Simulation summary

[transition-state theory on optB88-vdW//r²SCAN+rVV10] SiOCH, modeled as methylated amorphous SiO2 with 2.8 Si-CH3 and 1.4 OH per nm², reaction O-[C3H9Si]* + Ni(dmap)2 → O-Ni(dmap)* + [C3H9Si]dmap (Ni(dmap)2 = bis(1-dimethylamino-2-propoxo)nickel) at a full inhibitor layer of (dimethylamino)trimethylsilane (bound by SiMe3(NMe2) + H* → SiC3H9* + C2H7N; 0.7 per nm²), A = 1.45 nm², P = 10 Pa (remark: not checked against measurements; an unconfirmed saddle; one patch of a glass that a learned potential made; the slab may have a lower form; with estimated vibrations): log10 k_fwd (k_fwd in s⁻¹, adsorbed reactant) at 250 °C = -8.4